Simulation summary

According to DFT (r2SCAN), a Ga atom (bonded to 4 O; 3.36 Å from the defect) at an O vacancy (charge 0; the missing O was bonded to 3 Ga; nearest metals Ga at 1.4 Å, Ga at 1.8 Å, Ga at 2.2 Å, Ga at 3.4 Å and Ga at 3.4 Å) in In-Ga-O in the amorphous phase (In:Ga at. ratio 1:5) (remark: not checked against measurements; a learned potential made the glass; with the core hole its sign may differ) has a Ga 1s binding energy shift without final-state effects, relative to the Ga average in the defect-free film of 0.44 eV and an initial-state Ga 1s core-level binding energy shift relative to the same atom in the defect-free structure of 0.19 eV.

According to DFT (r2SCAN), a Ga atom (bonded to 4 O; 2.79 Å from the defect) at interstitial H (charge -1; as a hydroxyl; nearest metals Ga at 2.5 Å, Ga at 2.8 Å, Ga at 2.8 Å, Ga at 2.8 Å and Zn at 3.2 Å) in Ga-Zn-O in the amorphous phase (Ga:Zn at. ratio 5:1) (remark: not checked against measurements; a learned potential made the glass; metals trap two of the electrons; without the cell's charged background, about 0.2 eV higher per unit of positive charge; with the core hole its sign may differ) has a Ga 1s binding energy shift without final-state effects, relative to the Ga average in the defect-free film of -0.29 eV and an initial-state Ga 1s core-level binding energy shift relative to the same atom in the defect-free structure of 0.11 eV.

At the DFT (r2SCAN) level, a Ga atom (bonded to 4 O; 3.72 Å from the defect) at an O vacancy with one H 2.1 Å away (charge +1; as H on metal; the missing O was bonded to 3 Ga; the metals nearest to the vacant site are Ga at 1.9 Å, Ga at 2.2 Å, Ga at 2.4 Å, Zn at 2.6 Å and Zn at 2.7 Å) in Ga-Zn-O in the amorphous phase (Ga:Zn at. ratio 1:2) (remark: not checked against measurements; a learned potential made the glass; without the cell's charged background, about 0.2 eV higher per unit of positive charge; with the core hole its sign may differ) shows a Ga 1s binding energy shift without final-state effects, relative to the Ga average in the defect-free film of 0.07 eV and an initial-state Ga 1s core-level binding energy shift relative to the same atom in the defect-free structure of 0.02 eV.

At the DFT (r2SCAN) level, a Ga atom (bonded to 4 O; to 5 O without the defect; 3.06 Å from the defect) at interstitial H (charge -1; as H on metal; nearest metals In at 1.8 Å, In at 2.0 Å, Ga at 3.1 Å, Ga at 3.5 Å and Ga at 3.7 Å) in In-Ga-O in the amorphous phase (In:Ga at. ratio 1:1) (remark: not checked against measurements; a learned potential made the glass; usually not the lowest form at this charge; without the cell's charged background, about 0.2 eV higher per unit of positive charge; with the core hole its sign may differ) shows a Ga 1s binding energy shift without final-state effects, relative to the Ga average in the defect-free film of -0.09 eV and an initial-state Ga 1s core-level binding energy shift relative to the same atom in the defect-free structure of -0.14 eV.

At the DFT (r2SCAN) level, a Ga atom (bonded to 4 O; 3.36 Å from the defect) at an O vacancy holding one H (charge +1; as H on metal; the missing O was bonded to 2 Ga and 1 Zn; nearest metals Ga at 1.8 Å, Zn at 2.1 Å, Ga at 2.8 Å, Zn at 2.9 Å and Ga at 3.2 Å) in Ga-Zn-O in the amorphous phase (Ga:Zn at. ratio 1:1) (remark: not checked against measurements; a learned potential made the glass; without the cell's charged background, about 0.2 eV higher per unit of positive charge; with the core hole its sign may differ) shows a Ga 1s binding energy shift without final-state effects, relative to the Ga average in the defect-free film of 0.22 eV and an initial-state Ga 1s core-level binding energy shift relative to the same atom in the defect-free structure of -0.01 eV.

According to DFT (r2SCAN), a Ga atom (bonded to 4 O; 2.00 Å from the defect) at an O vacancy (charge +2; the missing O was bonded to 1 In and 2 Ga; nearest metals Ga at 2.0 Å, In at 2.4 Å, Ga at 3.0 Å, Ga at 3.1 Å and Ga at 3.2 Å) in non-crystalline In–Ga–Zn oxide with [In]:[Ga]:[Zn] = 1:2:1 (remark: not checked against measurements; a learned potential made the glass; without the cell's charged background, about 0.2 eV higher per unit of positive charge; with the core hole its sign may differ) has a Ga 1s binding energy shift without final-state effects, relative to the Ga average in the defect-free film of -0.01 eV and an initial-state Ga 1s core-level binding energy shift relative to the same atom in the defect-free structure of 0.03 eV.

At the DFT (r2SCAN) level, a Ga atom (bonded to 5 O; to 4 O without the defect; 3.92 Å from the defect) at an O vacancy with one H 2.1 Å away (charge -1; as H on metal; the missing O was bonded to 1 In, 1 Ga and 1 Zn; the metals nearest to the vacant site are Zn at 1.5 Å, Ga at 1.6 Å, In at 2.4 Å, Ga at 3.1 Å and Zn at 3.3 Å) in amorphous In-Ga-Zn oxide (In:Ga:Zn = 1:3:2) (remark: not checked against measurements; a learned potential made the glass; the structure isn't a minimum in HSE06; metals trap two of the electrons, and in HSE06 such forms are almost never as stable as charge +1; without the cell's charged background, about 0.2 eV higher per unit of positive charge; with the core hole its sign may differ) shows a Ga 1s binding energy shift without final-state effects, relative to the Ga average in the defect-free film of -0.31 eV and an initial-state Ga 1s core-level binding energy shift relative to the same atom in the defect-free structure of -0.25 eV.

At the DFT (r2SCAN) level, a Ga atom (bonded to 4 O; 3.50 Å from the defect) at interstitial H (charge +1; as a hydroxyl; nearest metals Ga at 2.5 Å, In at 2.6 Å, In at 2.8 Å, In at 2.8 Å and In at 3.1 Å) in amorphous In-Ga-Zn oxide (In:Ga:Zn = 2:3:1) (remark: not checked against measurements; a learned potential made the glass; without the cell's charged background, about 0.2 eV higher per unit of positive charge; with the core hole its sign may differ) shows a Ga 1s binding energy shift without final-state effects, relative to the Ga average in the defect-free film of -0.10 eV and an initial-state Ga 1s core-level binding energy shift relative to the same atom in the defect-free structure of -0.06 eV.

At the DFT (r2SCAN) level, a Ga atom (bonded to 4 O; 3.85 Å from the defect) at an O vacancy (charge +2; the missing O was bonded to 1 In and 1 Ga; nearest metals In at 2.3 Å, Zn at 2.9 Å, Ga at 3.1 Å, In at 3.2 Å and In at 3.3 Å) in a-InGaZnO4 obtained at a quenching rate of 3 K ps⁻¹ (remark: not checked against measurements; a learned potential made the glass; includes a lasting rearrangement of the glass; without the cell's charged background, about 0.2 eV higher per unit of positive charge; with the core hole its sign may differ) shows a Ga 1s binding energy shift without final-state effects, relative to the Ga average in the defect-free film of 0.38 eV and an initial-state Ga 1s core-level binding energy shift relative to the same atom in the defect-free structure of 0.11 eV.

According to DFT (r2SCAN), a Ga atom (bonded to 4 O; 3.07 Å from the defect) at an O vacancy holding one H (charge +1; as H on metal; the missing O was bonded to 2 In and 1 Ga; nearest metals In at 1.9 Å, In at 2.1 Å, Ga at 2.7 Å, Ga at 3.1 Å and Ga at 3.4 Å) in amorphous In-Ga-Zn oxide (In:Ga:Zn = 3:2:1) (remark: not checked against measurements; a learned potential made the glass; without the cell's charged background, about 0.2 eV higher per unit of positive charge; with the core hole its sign may differ) has a Ga 1s binding energy shift without final-state effects, relative to the Ga average in the defect-free film of 0.15 eV and an initial-state Ga 1s core-level binding energy shift relative to the same atom in the defect-free structure of 0.13 eV.

At the DFT (r2SCAN) level, a Ga atom (with a share of the trapped electrons; neighbours O at 1.85, 1.89 and 1.92 Å; nearest metal Ga at 2.41 Å; 5.18 Å from the defect) at interstitial H (charge -1; as a hydroxyl; nearest metals Ga at 2.4 Å, Ga at 2.6 Å, Ga at 2.8 Å, Ga at 2.8 Å and Ga at 2.9 Å) in amorphous Ga2O3 (remark: not checked against measurements; a learned potential made the glass; metals trap two of the electrons; without the cell's charged background, about 0.2 eV higher per unit of positive charge; with the core hole its sign may differ) shows a Ga 1s binding energy shift without final-state effects, relative to the Ga average in the defect-free film of -0.04 eV and an initial-state Ga 1s core-level binding energy shift relative to the same atom in the defect-free structure of 0.04 eV.

According to DFT (r2SCAN), a Ga atom (bonded to 4 O; 3.92 Å from the defect) at interstitial H (charge -1; as H on metal; nearest metals In at 1.7 Å, In at 2.3 Å, Ga at 3.0 Å, In at 3.1 Å and Ga at 3.1 Å) in In-Ga-O in the amorphous phase (In:Ga at. ratio 1:2) (remark: not checked against measurements; a learned potential made the glass; usually not the lowest form at this charge; without the cell's charged background, about 0.2 eV higher per unit of positive charge; with the core hole its sign may differ) has a Ga 1s binding energy shift without final-state effects, relative to the Ga average in the defect-free film of -0.11 eV and an initial-state Ga 1s core-level binding energy shift relative to the same atom in the defect-free structure of -0.06 eV.

At the DFT (r2SCAN) level, a Ga atom (bonded to 5 O; 3.46 Å from the defect) at interstitial H (charge -1; as H on metal; nearest metals Zn at 1.6 Å, In at 2.0 Å, In at 2.7 Å, Ga at 3.1 Å and In at 3.4 Å) in non-crystalline In–Ga–Zn oxide with [In]:[Ga]:[Zn] = 3:1:1 (remark: not checked against measurements; a learned potential made the glass; usually not the lowest form at this charge; without the cell's charged background, about 0.2 eV higher per unit of positive charge; with the core hole its sign may differ) shows a Ga 1s binding energy shift without final-state effects, relative to the Ga average in the defect-free film of 0.00 eV and an initial-state Ga 1s core-level binding energy shift relative to the same atom in the defect-free structure of 0.02 eV.

At the DFT (r2SCAN) level, a Ga atom (bonded to 6 O; 3.76 Å from the defect) at an O vacancy (charge +2; the missing O was bonded to 2 Ga and 2 Zn; nearest metals Ga at 2.2 Å, Zn at 2.4 Å, Ga at 2.4 Å, Zn at 2.7 Å and Zn at 2.8 Å) in amorphous Ga-Zn oxide (Ga:Zn = 2:1) (remark: not checked against measurements; a learned potential made the glass; without the cell's charged background, about 0.2 eV higher per unit of positive charge; with the core hole its sign may differ) shows a Ga 1s binding energy shift without final-state effects, relative to the Ga average in the defect-free film of -0.40 eV and an initial-state Ga 1s core-level binding energy shift relative to the same atom in the defect-free structure of 0.05 eV.

At the DFT (r2SCAN) level, a Ga atom (bonded to 4 O; 2.02 Å from the defect) at an O vacancy (charge +2; the missing O was bonded to 1 Ga and 3 Zn; nearest metals Ga at 2.0 Å, Zn at 2.1 Å, Zn at 2.6 Å, Zn at 2.7 Å and Ga at 3.2 Å) in Ga-Zn-O in the amorphous phase (Ga:Zn at. ratio 1:5) (remark: not checked against measurements; a learned potential made the glass; without the cell's charged background, about 0.2 eV higher per unit of positive charge; with the core hole its sign may differ) shows a Ga 1s binding energy shift without final-state effects, relative to the Ga average in the defect-free film of 0.32 eV and an initial-state Ga 1s core-level binding energy shift relative to the same atom in the defect-free structure of 0.09 eV.

According to DFT (r2SCAN), a Ga atom (bonded to 6 O; to 5 O without the defect; 2.58 Å from the defect) at an O vacancy holding two H (charge +2; as one H on metal and a hydroxyl; the missing O was bonded to 2 In and 1 Ga; nearest metals Ga at 1.9 Å, In at 2.2 Å, In at 2.2 Å, In at 3.4 Å and In at 3.7 Å) in In-Ga-O in the amorphous phase (In:Ga at. ratio 2:1) (remark: not checked against measurements; a learned potential made the glass; without the cell's charged background, about 0.2 eV higher per unit of positive charge; with the core hole its sign may differ) has a Ga 1s binding energy shift without final-state effects, relative to the Ga average in the defect-free film of 0.25 eV and an initial-state Ga 1s core-level binding energy shift relative to the same atom in the defect-free structure of 0.38 eV.

At the DFT (r2SCAN) level, a Ga atom (with a share of the trapped electrons; neighbours O at 1.89, 1.92 and 1.96 Å; nearest metal Zn at 2.56 Å; 1.62 Å from the defect) at an O vacancy (charge 0; the missing O was bonded to 1 Ga and 2 Zn; nearest metals Zn at 1.3 Å, Ga at 1.6 Å, Ga at 2.8 Å, Zn at 2.9 Å and Zn at 3.4 Å) in non-crystalline In–Ga–Zn oxide with [In]:[Ga]:[Zn] = 1:3:6 (remark: not checked against measurements; a learned potential made the glass; with the core hole its sign may differ) shows a Ga 1s binding energy shift without final-state effects, relative to the Ga average in the defect-free film of -0.07 eV and an initial-state Ga 1s core-level binding energy shift relative to the same atom in the defect-free structure of 0.53 eV.

At the DFT (r2SCAN) level, a Ga atom (bonded to 4 O; 3.43 Å from the defect) at interstitial H (charge -1; as H on metal; nearest metals Ga at 1.6 Å, Ga at 2.1 Å, In at 3.1 Å, Ga at 3.3 Å and Ga at 3.4 Å) in non-crystalline In–Ga–Zn oxide with [In]:[Ga]:[Zn] = 1:4:1 (remark: not checked against measurements; a learned potential made the glass; usually not the lowest form at this charge; includes a lasting rearrangement of the glass; without the cell's charged background, about 0.2 eV higher per unit of positive charge; with the core hole its sign may differ) shows a Ga 1s binding energy shift without final-state effects, relative to the Ga average in the defect-free film of 0.14 eV and an initial-state Ga 1s core-level binding energy shift relative to the same atom in the defect-free structure of 0.07 eV.